With HSE06 hybrid DFT, we obtain for a gallium–nitrogen divacancy in wurtzite gallium nitride (+2 charge state, spin-1, near-Cs symmetry) a summed spin population Σρ(Ga) of -0.03 electrons and a summed spin population Σρ(N) of 2.03 electrons.
Calculations on gaseous AlHEt2⁺ (doublet, cation of: diethylhydridoaluminium) with ωB97X-D3(BJ) yield a central atom–ligand distance d(Al–H) of 1.562 Å, a length of the shortest bond between central Al and ligand C of 1.926 Å, a center-to-ligand d_max(Al–C) of 2.201 Å, a C-Al-C bond angle of 108 °, a min ∠C-Al-H of 106 ° and a largest angle subtended at Al by C and H of 146 °.
Calculations on the reaction Ti(hfac)* + Hhfac(g) → Ti(hfac)2* + H* (on O) at a top Ti atom (originally bonded to 5 O) on bare rutile TiO2(110) (1.15 nm² cell) with rev-vdW-DF2//r2SCAN+rVV10 (remark: not checked against measurements; a state may be metastable; sensitive to the slab's thickness) yield a ligand uptake energy (negative = exothermic) of -0.50 eV.
With r2SCAN+rVV10, we obtain for Ga(NMe2)3 adsorbed on bare wurtzite ZnO(10-10) (coverage 0.75 per nm², intact) a closest bonding distance of adsorbate N to surface Zn of 2.06 Å, a closest bonding distance of adsorbate Ga to surface O of 1.91 Å, a maximum change in Ga–N bond length upon adsorption of 0.196 Å, a maximum change in C–N bond length upon adsorption of 0.036 Å and a maximum change in C–H bond length upon adsorption of 0.011 Å.
With r2SCAN-D4/SMD//B3LYP-D4, we obtain for the aqueous cleavage of the Si-O bond of Si(OH)2-O in the ring Si(OH)2O(SiH2O) (a cluster model of strained SiO2) by water (competing associative path, not the lowest found, 3 extra explicit waters, pure water) (remark: this method missed its lab check) a Gibbs energy of activation at 25 °C taken as the largest increase from the reactants or any preceding minimum of 21.0 kJ mol⁻¹.
Calculations on the gas-phase ion-pair formation e⁻ + SeH(OiPr) → Se(OiPr)⁺ + H⁻ + e⁻ with ωB97M-V//ωB97X-D3(BJ) (remark: not checked against measurements) yield a 0 K thermochemical threshold energy of 10.53 eV.
With LDA + Kubo-Greenwood on PBEsol geometries, we obtain for randomly placed interstitial O atoms in cubic CoSi2 (cobalt disilicide) (space group Fm-3m) (concentration of 5.8 per 100 host sites, no thermal vibrations, isotropic average) (remark: not checked against measurements; not fully relaxed) an electrical resistivity in the T → 0 limit of 58.7 uOhm cm and a specific residual resistivity of the defects ρ_0/c of 10 μΩ cm per % of sites.
Calculations on N on O's site in amorphous In-Zn oxide (In:Zn = 5:1) (at an O site originally bonded to Zn at 1.87 Å, Zn at 1.91 Å, In at 2.03 Å, Fermi level at the conduction band minimum, against ½N2 and ½O2) with HSE06 (relaxed in HSE06) (remark: a learned potential made the glass; not checked against measurements, and a related check on crystals missed; one site in one model) yield a charged-state formation energy (q = +1) of 4.70 eV, a charged-state formation energy (q = 0) of 4.53 eV and a charged-state formation energy (q = -1) of 4.51 eV.
Calculations on cubic Al3Sc (scandium trialuminide) (space group Pm-3m) with RPBE on rescaled r2SCAN geometries (remark: not checked against measurements) yield a ballistic conductance per cross-sectional area of the bulk crystal for [1-21] transport at room temperature of 0.556 ×10¹⁵ S/m².
With ωB97M-V/C-PCM//B3LYP-D4, we obtain for the aqueous oxidation of the Si-Ge bond of Si(OSiH3)2(GeH3)-GeH3 (a cluster model of SiGe under its native oxide) by HO2⁻ (3 further explicit waters, etchant at 1 mol/L, multistep oxidation) (remark: this method missed its lab check) a G_rel of the reactant complex (RC) at 25 °C, with the infinitely separated reactants set to zero of 32.0 kJ mol⁻¹, a free energy ΔG of the reaction intermediate referenced to infinitely separated reactants (adduct, 25 °C) of -19.4 kJ mol⁻¹, a G(TS2) − G(separated reactants) at 25 °C (TS2: Ge–O formation, Si–Ge and O–O cleavage) of 2.4 kJ mol⁻¹ and a free energy of the product complex with respect to the isolated reactants at 25 °C of -477.0 kJ mol⁻¹.
With CCSD(T)//ωB97X-D3(BJ), we obtain for gaseous SiHFBr (name: bromofluorosilyl radical) (remark: not checked against measurements) a first vertical ionization energy of 9.04 eV, a VEA of 1.40 eV, an adiabatic EA of 2.21 eV and a vertical detachment energy (VDE) of the anion of 2.92 eV.
With r2SCAN-D4//ωB97X-D3(BJ), we obtain for the gas-phase dissociation Ru(EtCp)Et(CO) → Ru(EtCp)(CO) + C2H5 (remark: not checked against measurements) a bond dissociation energy at 0 K of 2.82 eV.
With LAK on r2SCAN geometries, we obtain for a Zn atom (bonded to 4 O; 3.50 Å from the defect) at interstitial H (charge -1; as H on metal; nearest metals Zn at 1.7 Å, Zn at 1.7 Å, In at 2.8 Å, Ga at 3.0 Å and Zn at 3.4 Å) in amorphous InGaZnO_x (In/Ga/Zn molar ratio 1/1/4) (remark: such values missed their lab check; a learned potential made the glass; usually not the lowest form at this charge; the sign means little, as η is near 1) a ⁶⁷Zn quadrupolar coupling constant C_Q of 22.1 MHz.
With rev-vdW-DF2//r2SCAN+rVV10, we obtain for the reaction [C4H9S]* + Ta(NMe2)5 → NMe2* + [C4H9S]Ta(NMe2)4 (Ta(NMe2)5 = pentakis(dimethylamido)tantalum) at a full inhibitor layer of butanethiol (bound by BuSH → C4H9S* + ½ H2; 5.7 per nm²) on Ru(0001) (clean surface) (1.57 nm² supercell) (remark: not checked against measurements; a surface atom is drawn up, over an unknown barrier; an inhibitor lifts off the surface, over an unknown barrier; from a constrained structure, not a true saddle) a ΔE_TS (vs. separated reactants) of 8.10 eV and an energy barrier with respect to the adsorbed state of 8.66 eV.
With PBE0-D3(BJ)//ωB97X-D3(BJ), we obtain for the gas-phase dissociation HfCl3(NEt2) → HfCl3 + NEt2 (remark: not checked against measurements) a bond dissociation energy at 0 K of 4.11 eV.
With r2SCAN ΔSCF on HSE06 geometries, we obtain for an Al atom (bonded to 4 O at 1.74 to 1.75 Å; 5.6 Å into the amorphous Al2O3 from the interface) in a stack of all-amorphous HfO2-on-Al2O3 stack (remark: atoms' shifts narrowly missed their lab check; one small model of the interface; the frozen core made Al's shifts 12% off in test molecules) a ΔBE(Al 2p) vs. the amorphous Al2O3 interior mean of -0.28 eV.
Calculations on an O vacancy near the a-Al2O3/c-In2O3(001) (bixbyite) interface (at a depth of 0.1 Å in amorphous Al2O3 from interface 1, with 2 Al and 2 In nearest neighbors) with HSE06 hybrid DFT (remark: one site in one model; this method missed its lab check) yield an isotropic HFCC (115In) of the atom with the largest spin population, charge state +1 of 4178.9 MHz.
Calculations on substitutional Fe in cubic C (carbon) (space group Fd-3m) with DD-RSH-CAM (remark: this method missed its lab check) yield a highest thermodynamically stable charge state of 1 e and a minimum stable charge q_min of -1 e.
Calculations on the wurtzite polymorph of Zn0.67Mg0.33O with S substituting for 2.08 of every 100 anions (fully relaxed, single Zn32Mg16O47S SQS) with r2SCAN+rVV10 yield a S effective coordination number of 4.0 and a mean bond length at S sites of 2.250 Å.
With r2SCAN meta-GGA, we obtain for interstitial Co in m-hafnium oxide (net spin moment: 0 μB for charge -1, 1 μB for charge -2) (remark: a lower electronic state was found; one charge is never the lowest (negative U); one charge would lose its carrier to a band; such values missed their lab check) a Franck–Condon shift d_FC in charge state -1, from the geometry of charge state -2 of 3.27 eV.
Calculations on a shorted capacitor of polar (Pca21) Hf0.5Zr0.5O2 (001) between Ti-ended TiN(111) electrodes (10 cation planes thick, ordered alloy, rock-salt TiN strained to fit the film, abrupt single-domain model, polarization counted from cubic fluorite) with r2SCAN+rVV10 (remark: the same calculation in HSE06 missed its lab check; the film became distorted at an interface) yield an electron injection barrier at the electrode from which the polarization points away of 0.84 eV, an n-type Schottky barrier with polarisation pointing towards the interface of 0.48 eV, a p-type SBH (polarization away from the interface) of 3.74 eV and a hole barrier height for polarization directed toward the interface of 4.10 eV.
With r2SCAN+rVV10, we obtain for one Cu atom on a free-standing octahedral (1T) ZrS2 monolayer missing one S atom from its upper face (relaxed adsorption configuration, approached from below) an atoms-in-molecules (AIM) charge on Cu of 0.39 e, a shortest Cu–S interatomic distance of 2.17 Å and a shortest Cu–Zr interatomic distance of 2.88 Å.
Calculations on a Ga atom (bonded to 5 O at 1.89 to 2.08 Å) in amorphous In-Ga-Zn oxide (In:Ga:Zn = 2:1:2) (defect-free, quenched sample 2) with r2SCAN meta-GGA (remark: such values missed their lab check; a learned potential made the glass) yield a C_Q (e²qQ/h) of ⁷¹Ga of 13.7 MHz and an EFG asymmetry parameter η of 0.30.
With CCSD(T)//ωB97X-D3(BJ), we obtain for the loss of one Rh atom from Rh(PH3) to give PH3 in the gas phase (remark: not checked against measurements; a ground state's spin is unsure; an atom's spin-orbit lowering may be too small) a bond dissociation energy at 0 K of 1.84 eV.
Calculations on the gas-phase reaction AlH2Et → AlH3 + C2H4 with PBE0-D3(BJ) (remark: the same calculation in ωB97M-V missed its lab check; the saddle lies below the separated products) yield a one-step enthalpy of the transition state relative to the reactants at 298 K of 111.4 kJ mol⁻¹ and a ΔS‡ (298 K, 1 bar), one step of -22 J/(mol K).
With r2SCAN+rVV10, we obtain for CoCp(CO)2 adsorbed on Si(100)-(2×1), with one F on each dimer atom (not dissociated, surface concentration 0.85E14 cm-2) (remark: at best metastable, as a reacted form is lower in r2SCAN+rVV10) an energy cost of deforming the surface to its adsorbed geometry of 0.02 eV, an adsorbate contribution to the deformation energy of 0.01 eV, an adsorbate-surface interaction energy relative to the deformed fragments of -0.64 eV and a nonlocal vdW term of the adsorption energy of -0.34 eV.
Calculations on antisite disorder in orthorhombic Ni2Si (dinickel silicide) (space group Pnma) (chemical long-range order 0.51 on a scale from 0 for random to 1 for ordered) with LDA on PBEsol geometries (remark: the lattice partly rebuilt itself on relaxing; a cell changed shape, which a film might not allow) yield a Fermi-level DOS per atom of 0.59 states/(eV atom) and an excess energy per atom over the defect-free crystal of 0.214 eV atom⁻¹.
With harmonic transition-state theory on rev-vdW-DF2, we obtain for H elimination from cyclo[CH2CH2CH2CHCHCH]* on Cu(111) to give chd* + H* (chd: 1,3-cyclohexadiene) (remark: this method missed its lab check on barriers) a log10 of the rate constant of the forward reaction in s⁻¹ at 200 °C of 5.7, a log10 of the rate constant of the forward reaction in s⁻¹ at 300 °C of 7.1, a log10 of the rate constant of the forward reaction in s⁻¹ at 400 °C of 8.0 and a base-10 logarithm of the per-site reverse rate constant in s⁻¹ at 300 °C and unit coverages of 7.8.
With B3LYP-D4/C-PCM, we obtain for the second transition state in the aqueous cleavage of the Si-N bond of Si(NH2)3-NHSiF3 (a cluster model of silicon nitride) by HF2⁻ (3 further explicit waters, etchant at 1 mol/L, associative path; at this point: 2 H transfers) a Si–N(leaving group) distance of 1.866 Å and an unsigned wavenumber of the imaginary mode of 1045 cm-1.
Calculations on Ir on Ga's site in InGaZnO4 (space group P2/m) (with its cations ordered, in its lowest form at each charge) with DD-r2SCAN (remark: the supercell may bias an open shell's anisotropy; not checked against measurements) yield a lowest principal value of the force dipole tensor at defect charge q = 0 (positive when it dilates the crystal) of 4.8 eV, a middle principal value of the elastic dipole tensor P_ij at q = 0 (positive = expands the crystal) of 6.7 eV and a largest principal value of the elastic dipole tensor in charge state 0 (positive for lattice expansion) of 10.9 eV.
With HSE06 hybrid DFT, we obtain for missing O atom near the interface of amorphous Al2O3 with amorphous InGaZnO4 (a-InGaZnO4 side, 6.4 Å from interface 1, local coordination 2 In + 2 Zn, Fermi level at the valence band maximum of a-InGaZnO4, O2 molecule reference) (remark: one site in one model; the defect moves or rebonds away from this site; not converged with the cell's size; a lower structure may be missing; not checked against measurements) a ΔH_f (q = +2) of -2.91 eV.
With PBE0-D3(BJ)//ωB97X-D3(BJ), we obtain for the gas-phase dissociative electron attachment e⁻ + ScCl2(OiPr) → ScCl2 + OiPr⁻ (remark: not checked against measurements) a 0 K thermochemical threshold energy of 3.45 eV.